Task: estimate the r2SCAN+rVV10 result for anatase TiO2 with 1 Ti replaced by Ce in a supercell of 8 formula units (stress-free, space group Cmm2) (remark: not checked against measurements; functionals give different space groups).
Answer: fraction of O character at the top of the valence band 0.94, fraction of Ti character at the top of the valence band 0.05 and CBM Ce fraction 0.97

Q: What does r2SCAN+rVV10 give for the perovskite polymorph of SrTiO3 ((001) film at +2% biaxial strain, space group Ima2) (remark: not checked against measurements)?
A: The fraction of O character at the top of the valence band is 0.98, the CBM Ti fraction is 0.92 and the CBM O fraction is 0.05.